DFT results

Formula & Symmetry & System & Theory & N(E) within ~0.4 eV of E_F [states/eV per atom] \\
\hline
TaSn2S3Se3 & No. 156 & neutral S on the Se site (site 1 of 3), 36-site supercell & LDA & 0.246 \\